Simulation summary

According to HSE, RbMnP2O7 [P21/c] has a calculated band gap Eg of 3.13 eV.